First-principles data

At the PBEsol level, the Ti-Mo-Ga compound Ti₂MoGa in Fm-3m, no. 225 shows a single-crystal elastic constant C44 of 78.15 GPa, a ν_VRH of 0.344, a longitudinal sound velocity v_l (polycrystalline) of 5.829 km/s, a speed of sound (shear waves, polycrystal) of 2.843 km/s and a θ_D from elastic constants of 383.6 K. According to r²SCAN, the potassium cerium iron oxide KCe₂FeO₆ in R-3, no. 148 has a single-crystal elastic constant C44 of 23.15 GPa, a largest local magnetic moment (spin contribution) of 3.884 Bohr magnetons, a ν_VRH of 0.279, a longitudinal sound velocity v_l (polycrystalline) of 4.762 km/s, a speed of sound (shear waves, polycrystal) of 2.636 km/s and a θ_D from elastic constants of 351.4 K. According to PET-MAD-S 1.6 (machine-learned potential), the lead silicide Pb₂Si in P3m1, no. 156 has a single-crystal elastic constant C44 of 13.62 GPa, a ν_VRH of 0.332, a longitudinal sound velocity v_l (polycrystalline) of 2.920 km/s, a speed of sound (shear waves, polycrystal) of 1.464 km/s and a θ_D from elastic constants of 151.1 K. At the PET-OMat-S (machine-learned potential) level, InGa2Al2P5 in I-4m2 shows a single-crystal elastic constant C44 of 56.25 GPa, a ν_VRH of 0.255, a theoretical Vickers hardness (H_v, empirical model) of 6.618 GPa, a longitudinal sound velocity v_l (polycrystalline) of 6.158 km/s, a speed of sound (shear waves, polycrystal) of 3.533 km/s and a θ_D from elastic constants of 417.6 K. According to MACE-MPA-0 (machine-learned potential), the Ca-Mg-Zn-Al compound CaMgZn₂Al in I-4m2, no. 119 has a single-crystal elastic constant C44 of 30.35 GPa, a ν_VRH of 0.294, a longitudinal sound velocity v_l (polycrystalline) of 4.754 km/s, a speed of sound (shear waves, polycrystal) of 2.566 km/s and a θ_D from elastic constants of 309.0 K. According to PET-OMat-S (machine-learned potential), NbAg₃S₃Se in R3m, no. 160 has a single-crystal elastic constant C44 of 16.54 GPa, a ν_VRH of 0.284, a longitudinal sound velocity v_l (polycrystalline) of 3.038 km/s, a speed of sound (shear waves, polycrystal) of 1.669 km/s and a θ_D from elastic constants of 181.2 K. At the GFN1-xTB (tight binding) level, the Cu-Al compound Cu₈Al in I4/mmm, no. 139 shows a single-crystal elastic constant C44 of 15.18 GPa, a ν_VRH of 0.417, a longitudinal sound velocity v_l (polycrystalline) of 3.272 km/s, a speed of sound (shear waves, polycrystal) of 1.234 km/s and a θ_D from elastic constants of 171.0 K. According to PET-MAD-S 1.6 (machine-learned potential), the Ba-La compound Ba₃La in P4/mmm, no. 123 has a single-crystal elastic constant C44 of 11.40 GPa, a ν_VRH of 0.258, a longitudinal sound velocity v_l (polycrystalline) of 2.084 km/s, a speed of sound (shear waves, polycrystal) of 1.190 km/s and a θ_D from elastic constants of 104.2 K. At the PET-MAD-S 1.6 (machine-learned potential) level, the lutetium aluminum tungsten oxide LuAlWO₆ in P312, no. 149 shows a single-crystal elastic constant C44 of 88.17 GPa, a ν_VRH of 0.281, a longitudinal sound velocity v_l (polycrystalline) of 6.039 km/s, a speed of sound (shear waves, polycrystal) of 3.333 km/s and a θ_D from elastic constants of 491.6 K. At the PET-MAD-S 1.6 (machine-learned potential) level, the cadmium mercury zinc selenide CdHgZn₆Se₈ in P3m1, no. 156 shows a single-crystal elastic constant C44 of 19.92 GPa, a ν_VRH of 0.314, a longitudinal sound velocity v_l (polycrystalline) of 3.927 km/s, a speed of sound (shear waves, polycrystal) of 2.047 km/s and a θ_D from elastic constants of 235.5 K. At the Stillinger-Weber (force field) level, HgCd₃S₂Se₂ in P3m1, no. 156 shows a single-crystal elastic constant C44 of 28.57 GPa, a ν_VRH of 0.265, a longitudinal sound velocity v_l (polycrystalline) of 4.067 km/s, a speed of sound (shear waves, polycrystal) of 2.300 km/s and a θ_D from elastic constants of 256.0 K. At the PET-OMat-S (machine-learned potential) level, the magnesium copper tin telluride MgCu₂SnTe₄ in I-42m, no. 121 shows a single-crystal elastic constant C44 of 23.49 GPa, a ν_VRH of 0.323, a longitudinal sound velocity v_l (polycrystalline) of 3.516 km/s, a speed of sound (shear waves, polycrystal) of 1.797 km/s and a θ_D from elastic constants of 191.4 K.